Computed values

We ran GGA-PBEsol on delta2-molybdenum mononitride and found that its cell parameter a is 2.827 Å, its lattice parameter c is 5.639 Å, its density ρ is 9.356 g/cm³, its nearest-neighbor distance averaged over all atoms is 2.157 Å, its d_min(N–first shell) is 2.157 Å and its first-shell N bond distance (max.) is 2.157 Å. Measurements on MoN (hexagonal) find a density of 9.18 g/cm³ (theoretical (full) density).

We ran rev-vdW-DF2 on Ge4SSe3 in Pmc2_1 (-1% uniaxial strain along [100]) and found that its cell parameter a is 7.597 Å, its lattice parameter b is 4.413 Å, its lattice parameter c is 10.89 Å, its density ρ is 5.089 g/cm³, its nearest-neighbor distance averaged over all atoms is 2.524 Å and its d_min(Se–first shell) is 2.578 Å.

When AgGaSeTe in Cc is calculated with GGA-PBEsol, the cell parameter a is 8.617 Å, the lattice parameter b is 8.617 Å, the lattice parameter c is 7.148 Å, the density ρ is 5.917 g/cm³, the nearest-neighbor distance averaged over all atoms is 2.527 Å and the conventional-cell β is 125.7 deg.

We ran GGA-PBE on Fe4Co3Pt in Cmmm (-1% uniaxial strain along [010]) and found that its cell parameter a is 5.890 Å, its lattice parameter b is 11.49 Å, its lattice parameter c is 2.872 Å, its density ρ is 10.17 g/cm³, its nearest-neighbor distance averaged over all atoms is 2.473 Å and its d_min(Co–first shell) is 2.445 Å.